DFT results

gaseous InHMeCl (name: chlorohydrido(methyl)indium) was studied in ωB97M-V//ωB97X-D3(BJ) (remark: not checked against measurements), where its vertical ionization energy equals 10.23 eV, its adiabatic ionization potential equals 9.31 eV, its vertical first electron affinity equals 0.09 eV, its EA (adiabatic) equals 0.92 eV and its VDE of the anion equals 1.83 eV.
gaseous MoCl5(NCO) (name: pentachloro(isocyanato)molybdenum) was studied in PBE0-D3(BJ)//ωB97X-D3(BJ) (remark: not checked against measurements), where its vertical ionization energy equals 10.54 eV, its adiabatic ionisation potential (AIP) for forming the rearranged cation equals 9.10 eV, its vertical first electron affinity equals 4.39 eV, its EA (adiabatic) equals 4.71 eV and its VDE of the anion equals 4.76 eV.
gaseous WHF2 (name: difluorohydridotungsten) was studied in ωB97M-V//ωB97X-D3(BJ) (remark: not checked against measurements; a ground state's spin is unsure), where its vertical ionization energy equals 8.70 eV, its adiabatic ionization potential equals 8.21 eV, its vertical first electron affinity equals 0.90 eV, its EA (adiabatic) equals 1.19 eV and its VDE of the anion equals 1.67 eV.
Within r²SCAN-D4//ωB97X-D3(BJ), gaseous In(MeCp)Me2 (name: dimethyl(methylcyclopentadienyl)indium) (remark: not checked against measurements) is found to have a vertical ionization energy of 7.51 eV, an adiabatic ionization potential of 7.02 eV, an adiabatic electron affinity (AEA) for forming the rearranged anion of 0.65 eV and a VDE of the anion after isomerisation of 1.43 eV.
Within CCSD(T)//ωB97X-D3(BJ), gaseous As(vinyl)2 (name: divinylarsenic) (remark: not checked against measurements) is found to have a vertical ionization energy of 7.46 eV, an adiabatic ionization potential of 7.43 eV, a vertical first electron affinity of 1.18 eV, an EA (adiabatic) of 1.33 eV and a VDE of the anion of 1.32 eV.
Within B2GP-PLYP-D3(BJ)//ωB97X-D3(BJ), gaseous TeMeCl (name: chloro(methyl)tellurium) (remark: not checked against measurements) is found to have a vertical ionization energy of 8.32 eV, an adiabatic ionization potential of 8.28 eV, a vertical first electron affinity of 0.33 eV, an EA (adiabatic) of 1.47 eV and a VDE of the anion of 2.46 eV.
Within CCSD(T)//ωB97X-D3(BJ), gaseous TeHMe (name: hydrido(methyl)tellurium) (remark: not checked against measurements) is found to have a vertical ionization energy of 8.38 eV and an adiabatic ionization potential of 8.36 eV.
gaseous Al(NEtMe)3 (name: tris(ethylmethylamido)aluminium) was studied in r²SCAN-D4//ωB97X-D3(BJ) (remark: this method's mean absolute error is over its lab check's limit), where its vertical ionization energy equals 7.02 eV.
Within ωB97M-V//ωB97X-D3(BJ), gaseous Sb(SiMe3)3 (name: tris(trimethylsilyl)antimony) (remark: not checked against measurements) is found to have a vertical ionization energy of 7.44 eV and an adiabatic ionization potential of 6.66 eV.
Within B2GP-PLYP-D3(BJ)//ωB97X-D3(BJ), gaseous dmbd (name: 2,3-dimethyl-1,3-butadiene) is found to have a vertical ionization energy of 8.70 eV and an adiabatic ionization potential of 8.44 eV.
Within ωB97M-V//ωB97X-D3(BJ), gaseous SnH(OMe) (name: hydrido(methoxo)tin) (remark: not checked against measurements) is found to have a vertical ionization energy of 9.07 eV, an adiabatic ionization potential of 8.59 eV, a vertical first electron affinity of 0.71 eV, an EA (adiabatic) of 0.89 eV and a VDE of the anion of 1.00 eV.
Within ωB97M-V//ωB97X-D3(BJ), gaseous Co(NH2) (name: amidocobalt) (remark: not checked against measurements; spin-contaminated) is found to have a vertical ionization energy of 7.49 eV, an adiabatic ionization potential of 7.32 eV, a vertical first electron affinity of 0.77 eV, an EA (adiabatic) of 0.84 eV and a VDE of the anion of 0.84 eV.